## InGa2Sb2As (Imm2)
PET-OMat-S (machine-learned potential) results
remark: without LO-TO splitting
highest-frequency Γ mode without LO–TO splitting: 232 cm^-1

## Mg2CdHg3O6 (R3)
DFT (PBEsol) results
a-axis length: 5.981 Å
lattice parameter c: 17.53 Å
density ρ: 7.876 g/cm³
average nearest-neighbor distance ⟨d_NN⟩: 2.064 Å
minimum first-shell distance around Cd: 2.144 Å
maximum distance from Cd to its first-shell neighbors: 2.230 Å

## LaYAu2Bi4 (P4mm), -2% uniaxial strain along [100]
DFT (PBEsol) results
V/N: 26 Å³ per atom

## Mn2Co (Fmmm, No. 69)
PET-OMat-S (machine-learned potential) results
bulk modulus: 186 GPa

## In2Ga3AlP6 (Cm)
DFT (PBEsol) results
directionally averaged hole effective mass (harmonic mean): 0.251 m₀

## Ba2SrTi3O9 (P4mm), -2.4% biaxial strain in the (001) plane
rigid-ion Morse (force field) results
remark: doubtful
total energy per atom referenced to zero strain: 11.00 meV per atom
average in-plane stress (σ_xx + σ_yy)/2 (tensile > 0): -6.089 GPa

## MnAl3N (P4/mmm)
SevenNet-l3i5 (machine-learned potential) results
remark: doubtful: it relaxed to a cell whose proportions differ from the given one's by over 8%; without LO-TO splitting
highest-frequency Γ mode without LO–TO splitting: 430 cm^-1

## SrAl2TiO6 (R32, No. 155)
MACE-MPA-0+D3(BJ) (machine-learned potential) results
V/N: 10 Å³ per atom

## WMoO6, two-dimensional crystal, -1.6% biaxial strain in its plane
DFT (PBEsol) results
remark: doubtful
EA: 8.7 eV

## Cs2IBr (Fm-3m), +0.8% biaxial strain in the (001) plane
SevenNet-0 (machine-learned potential) results
total energy per atom referenced to zero strain: 0.305 meV per atom
average in-plane stress (σ_xx + σ_yy)/2 (tensile > 0): 0.132 GPa

## Sr2TiSnO6 (I4/m, No. 87), -1.6% uniaxial strain along [001]
CHGNet 0.3.0+D3(BJ) (machine-learned potential) results
total energy per atom referenced to zero strain: 2.064 meV per atom
uniaxial stress σ (positive in tension): -3.357 GPa

## GeSiN2O (Cc), Cc order with 43% unlike pairs
HSE06+D3(BJ) results
remark: doubtful: it includes the strain energy of another functional's geometry
total-energy difference E − E(ordered P21): 8.816 meV per atom

## ScTaV2Re2 (Imm2, No. 44), at 12 GPa
rSCAN results
density of states N(E) averaged over approximately E_F ± 0.2 eV: 0.388 states/eV per atom

## Sc2Ge2O5 (P-3m1, No. 164)
rVV10 results
effective mass of electrons: 0.67 m₀

## ZnSnS2 (P4mm, No. 99)
rev-vdW-DF2 results
remark: doubtful
lattice parameter c: 3.872 Å

## Rb2AgTaS4 (Fddd, No. 70)
DFT (PBE) results
E_f: -1.1 eV per atom

## CuIn2SbS2 (I-4m2, No. 119)
PET-MAD-S 1.6 (machine-learned potential) results
elastic stiffness coefficient c44: 27.86 GPa
ν_VRH: 0.339
speed of sound (longitudinal, polycrystalline): 4.023 km s⁻¹
transverse acoustic velocity v_T in polycrystalline form: 1.987 km s⁻¹
θ_D from elastic constants: 226.1 K

## InGa2As3 (P3m1, No. 156)
DFT (PBEsol) results
E_f: -0.2 eV per atom

## Ga3Al3P5Sb (P3m1, No. 156)
GFN1-xTB (tight binding) results
lowest zone-center optical phonon frequency (negative if imaginary): 26.86 cm^-1

## GaAlBN3 (Cm), at 8 GPa
rev-vdW-DF2 results
computed bandgap energy: 1.4 eV

## WP (P63/mmc), at 2.5 GPa, started as NiAs type
LDA (VWN) results
remark: doubtful: it includes the strain energy of another functional's geometry
enthalpy relative to the WC-type phase: 67.80 meV per atom

## HfZrSi2O8 (C2/m, No. 12)
r2SCAN+D3(BJ) results
remark: doubtful
directionally averaged hole effective mass (harmonic mean): 2.553 m₀

## SnSiO4 (Pmn2_1, No. 31), +1.5% biaxial strain in the (100) plane
PET-MAD-S 1.6 (machine-learned potential) results
total energy per atom referenced to zero strain: 5.871 meV per atom
average in-plane stress (σ_xx + σ_yy)/2 (tensile > 0): 6.118 GPa

## PbMoO3 (Pm-3m, No. 221), at 20 GPa
HSEsol results
computed bandgap energy: 0.0 eV